DFT results

## beta-white elemental phosphorus
at 0 K, the Pockels tensor results
max. clamped EO coefficient rij: 0.00 pm/V
constant-strain n³r normalised by the permittivity along the field for the most favourable direction: 0.00 pm/V
maximum n³r (clamped): 0.00 pm/V

## K2Te3 (Cmc21)
at 0 K, r2SCAN+rVV10 results
max. clamped EO coefficient rij: 68.97 pm/V
maximum n³r (clamped): 3539.4 pm/V
constant-strain n³r normalised by the permittivity along the field for the most favourable direction: 172.9 pm/V

## β-AgVO3 (Cm)
at 0 K, r2SCAN+rVV10 results
max. clamped EO coefficient rij: 1.75 pm/V
clamped (n³r)_max: 25.2 pm/V
maximum ratio of clamped n³r to the dielectric constant in the field direction: 1.61 pm/V

## Mg2Sn2AsP3 (C2)
at 0 K, r2SCAN+rVV10 results
max. clamped EO coefficient rij: 3.58 pm/V
clamped (n³r)_max: 87.8 pm/V
maximum ratio of clamped n³r to the dielectric constant in the field direction: 8.01 pm/V

## BaSr3Sn4O12 (Pm)
at 0 K, r2SCAN results
max. clamped EO coefficient rij: 0.48 pm/V
constant-strain n³r normalised by the permittivity along the field for the most favourable direction: 0.21 pm/V
maximum n³r (clamped): 4.0 pm/V

## Sb8Se3S9 (P-1)
at 0 K, the Pockels tensor results
max. clamped EO coefficient rij: 0.00 pm/V
constant-strain n³r normalised by the permittivity along the field for the most favourable direction: 0.00 pm/V
maximum n³r (clamped): 0.00 pm/V

## MgZnS2 (P-4m2)
at 0 K, r2SCAN results
max. clamped EO coefficient rij: 0.95 pm/V
maximum ratio of clamped n³r to the dielectric constant in the field direction: 1.28 pm/V
clamped (n³r)_max: 9.2 pm/V

## Rb2SnO2 (P212121)
at 0 K, r2SCAN+rVV10 results
max. clamped EO coefficient rij: 0.56 pm/V
maximum n³r (clamped): 3.9 pm/V
constant-strain n³r normalised by the permittivity along the field for the most favourable direction: 0.59 pm/V

## wurtzite CdTe (P63mc)
at 0 K, r2SCAN+rVV10 results
max. clamped EO coefficient rij: 6.11 pm/V
clamped (n³r)_max: 121.6 pm/V
maximum ratio of clamped n³r to the dielectric constant in the field direction: 11.68 pm/V

## BeGeAsP (Cc)
at 0 K, r2SCAN+rVV10 results
max. clamped EO coefficient rij: 1.49 pm/V
maximum n³r (clamped): 50.8 pm/V
constant-strain n³r normalised by the permittivity along the field for the most favourable direction: 4.41 pm/V

## Zn2Si2As3P (C2)
at 0 K, r2SCAN+rVV10 results
max. clamped EO coefficient rij: 2.82 pm/V
clamped (n³r)_max: 96.8 pm/V
maximum ratio of clamped n³r to the dielectric constant in the field direction: 7.95 pm/V

## BeAl2SiN4 (Pc)
at 0 K, r2SCAN results
max. clamped EO coefficient rij: 1.78 pm/V
maximum ratio of clamped n³r to the dielectric constant in the field direction: 1.73 pm/V
clamped (n³r)_max: 16.1 pm/V

## cubic zirconium oxide sulfide
at 0 K, r2SCAN+rVV10 results
max. clamped EO coefficient rij: 3.36 pm/V
maximum n³r (clamped): 62.7 pm/V
constant-strain n³r normalised by the permittivity along the field for the most favourable direction: 3.73 pm/V

## SrNdGaO4 (I4mm)
at 0 K, r2SCAN results
max. clamped EO coefficient rij: 3.58 pm/V
maximum ratio of clamped n³r to the dielectric constant in the field direction: 1.76 pm/V
clamped (n³r)_max: 31.6 pm/V

## CdBeS2 (Pna21)
at 0 K, r2SCAN results
max. clamped EO coefficient rij: 1.77 pm/V
maximum ratio of clamped n³r to the dielectric constant in the field direction: 2.44 pm/V
clamped (n³r)_max: 22.2 pm/V

## LiBa3Ti5Ta3O21 (Cmc21)
at 0 K, r2SCAN results
max. clamped EO coefficient rij: 2.56 pm/V
maximum ratio of clamped n³r to the dielectric constant in the field direction: 0.51 pm/V
clamped (n³r)_max: 29.0 pm/V

## CuAlCl4 (P-42c)
at 0 K, r2SCAN+rVV10 results
max. clamped EO coefficient rij: 1.32 pm/V
maximum n³r (clamped): 6.9 pm/V
constant-strain n³r normalised by the permittivity along the field for the most favourable direction: 1.524 pm/V

## SrNdAlO4 (I4mm)
at 0 K, r2SCAN results
max. clamped EO coefficient rij: 4.45 pm/V
maximum ratio of clamped n³r to the dielectric constant in the field direction: 2.20 pm/V
clamped (n³r)_max: 35.8 pm/V

## orthorhombic cadmium diphosphide
at 0 K, r2SCAN+rVV10 results
max. clamped EO coefficient rij: 1.89 pm/V
clamped (n³r)_max: 50.6 pm/V
maximum ratio of clamped n³r to the dielectric constant in the field direction: 4.72 pm/V

## MgAl2Te4 (I-4)
at 0 K, r2SCAN results
max. clamped EO coefficient rij: 3.50 pm/V
clamped (n³r)_max: 54.6 pm/V
maximum ratio of clamped n³r to the dielectric constant in the field direction: 6.47 pm/V

## Au2(SeO3)2(SeO4) (Cmc21)
at 0 K, r2SCAN+rVV10 results
max. clamped EO coefficient rij: 1.84 pm/V
maximum n³r (clamped): 11.5 pm/V
constant-strain n³r normalised by the permittivity along the field for the most favourable direction: 2.66 pm/V